amorphous SiO<sub>2</sub> bearing 4.1 OH groups per square nanometer, C atom (in C7H6O; bonded to H and 2 C; one of 5 alike) of reacted benzaldehyde (inserted into a surface Si-O bond), adsorption density 0.69 nm⁻²; r2SCAN ΔSCF on r2SCAN+rVV10 geometries (remark: not checked against measurements; one small patch, and a learned potential made the glass; the surface is metastable, as it has a lower form; other products may be lower); core-level C 1s binding-energy shift (relative to C bonded to H and 2 C in gaseous benzaldehyde, 1.39 and 1.39 Å from its heavy neighbours): -0.59 eV; initial-state part of the C 1s shift (relative to C bonded to H and 2 C in gaseous benzaldehyde, 1.39 and 1.39 Å from its heavy neighbours): 0.01 eV; final-state (screening) part of the C 1s shift (relative to C bonded to H and 2 C in gaseous benzaldehyde, 1.39 and 1.39 Å from its heavy neighbours): -0.60 eV
HfO<sub>2</sub>(-111) (monoclinic, hydroxylated, 2.3 terminal OH nm⁻² + 2.3 bridging OH nm⁻²), C atom (in CH3O; bonded to 3 H and O) of reacted SiMe3(OMe) (split into C3H9Si (on O) and CH3O (on Hf)), adsorption density 0.76 nm⁻²; PBEsol ΔSCF on r2SCAN+rVV10 geometries (remark: not checked against measurements; other products may be lower); core-level C 1s binding-energy shift (relative to C bonded to 3 H and O in gaseous SiMe3(OMe)): -0.98 eV
C in Fd-3m, cubic, complex formed by a substitutional Mg dopant and a C self-interstitial, charge -2, atom: C with 4 C at 1.33 to 1.52 Å, part of the defect; HSE06 ΔSCF on r2SCAN geometries (remark: such values missed their lab check); C 1s core-level shift (CLS) referenced to the ideal bulk crystal: -2.79 eV
bare Ru(0001) slab, C atom (in C6H5CoO; bonded to H, 2 C and Co; one of 5 alike) of reacted CoCp(CO)2 (split into C6H5CoO (on Ru) and CO (on Ru)), adsorption density 0.99 nm⁻²; RPBE ΔSCF on r2SCAN+rVV10 geometries (remark: not checked against measurements; other products may be lower); core-level C 1s binding-energy shift (relative to C bonded to H, 2 C and Co in gaseous CoCp(CO)2, after adding the adsorbate-free surface's work function): -1.84 eV
amorphous Al<sub>2</sub>O<sub>3</sub> bearing 7.2 OH groups per square nanometer, C atom (bonded to H and 2 O) of intact adsorbed HCOOH, adsorption density 0.90 nm⁻²; r2SCAN ΔSCF on r2SCAN+rVV10 geometries (remark: not checked against measurements; one small patch, and a learned potential made the glass; the surface is metastable, as it has a lower form; at best metastable, as a reacted form is lower; less sure, as electrons probably drifted into a level that the hole pulls down); C 1s XPS chemical shift with respect to C bound to H and 2 O in gas-phase HCOOH: -0.62 eV; final-state (screening) part of the C 1s shift (relative to C bonded to H and 2 O in gaseous HCOOH): -1.71 eV
clean Si(100)-p(2×2) with buckled dimers, C atom (bonded to O and Mo, and to Si of the surface) of intact adsorbed Mo(CO)6, adsorption density 0.85 nm⁻²; PBEsol ΔSCF on r2SCAN+rVV10 geometries (remark: not checked against measurements; at best metastable, as a reacted form is lower; less sure, as electrons probably drifted into a level that the hole pulls down); core-level C 1s binding-energy shift (relative to C bonded to O and Mo in gaseous hexacarbonylmolybdenum): -2.92 eV
bare C54-TiSi2(001), C atom (in C4H10Ga; bonded to 2 H, C and Ga) of reacted GaEt3 (split into C4H10Ga (on Si and Ti) and C2H5 (on Si and Ti)), coverage 0.64 per nm²; PBEsol ΔSCF on r2SCAN+rVV10 geometries (remark: not checked against measurements; the thin slab distorts; the surface is metastable, as it has a lower form; other products may be lower); core-level C 1s binding-energy shift (relative to C bonded to 2 H, C and Ga in gaseous GaEt3, after adding the adsorbate-free surface's work function): -1.14 eV
bare Mo(110), C atom (bonded to 2 H, O and C) of intact adsorbed BuOH, coverage 0.89 per nm²; RPBE ΔSCF on r2SCAN+rVV10 geometries (remark: not checked against measurements); core-level C 1s binding-energy shift (relative to C bonded to 2 H, O and C in gaseous BuOH, after adding the adsorbate-free surface's work function): -0.84 eV
bare β-Si3N4(0001), C atom (bonded to H and 2 C) of intact adsorbed aniline, coverage 0.67 per nm²; r2SCAN ΔSCF on r2SCAN+rVV10 geometries (remark: not checked against measurements; the surface is metastable, as it has a lower form); core-level C 1s binding-energy shift (relative to C bonded to H and 2 C in gaseous aniline, 1.39 and 1.40 Å from its heavy neighbours): 0.70 eV; initial-state part of the C 1s shift (relative to C bonded to H and 2 C in gaseous aniline, 1.39 and 1.40 Å from its heavy neighbours): 1.97 eV; final-state (screening) part of the C 1s shift (relative to C bonded to H and 2 C in gaseous aniline, 1.39 and 1.40 Å from its heavy neighbours): -1.27 eV
clean (10-10)-oriented AlN surface, C atom (bonded to H and 2 C; C-C 1.39 Å) of intact adsorbed pyridine, adsorption density 1.08 nm⁻²; HSE06 ΔSCF on r2SCAN+rVV10 geometries (remark: not checked against measurements; less sure, as electrons probably drifted into a level that the hole pulls down); core-level C 1s binding-energy shift (relative to C bonded to H and 2 C in gaseous pyridine, 1.39 and 1.39 Å from its heavy neighbours): 0.05 eV
NiSi(010) (clean surface, Pnma indexing, b = shortest axis), C atom (bonded to 3 H and Zn) of intact adsorbed ZnMe2, adsorption density 0.89 nm⁻²; PBEsol ΔSCF on r2SCAN+rVV10 geometries (remark: not checked against measurements; the thin slab distorts; the surface is metastable, as it has a lower form; at best metastable, as a reacted form is lower); core-level C 1s binding-energy shift (relative to C bonded to 3 H and Zn in gaseous ZnMe2, after adding the adsorbate-free surface's work function): -2.08 eV
4H-SiC in P6<sub>3</sub>mc, hexagonal, Ru at an interstitial site, 4H polytype, charge -2, atom: C with 4 Si at 1.74 to 2.02 Å and 1 Ru at 2.09 Å, 2.1 Å from the defect; HSE06 ΔSCF on r2SCAN geometries (remark: such values missed their lab check); carbon 1s core-electron binding energy minus its value at the same site in the defect-free lattice: -1.09 eV; C 1s XPS chemical shift vs. the mean of all carbon sites in the defect-free crystal: -1.06 eV